Simulation summary

ordered GaTe$_{0.5}$Se$_{0.5}$, two-dimensional (2D) nanosheet, under an in-plane biaxial strain of +1% by hybrid DFT (HSE06) => computed E$_g$ (direct) 1.973 eV
ordered Ga$_{0.5}$Al$_{0.5}$Sb in No. 160, -4.5% uniaxial deformation along [11$\bar{2}$0], cell otherwise fixed by DFT-PBE (remark: doubtful) => conduction-band effective mass 0.16 m_e
Ti$_4$SiN$_3$ in No. 194 by PET-OMat-S (machine-learned potential) => lowest Γ-point phonon frequency excluding acoustic modes (imaginary reported as negative) 72.05 cm-1
SnZrTe in No. 129 by DFT (LDA) => lowest Γ-point phonon frequency excluding acoustic modes (imaginary reported as negative) 82.92 cm-1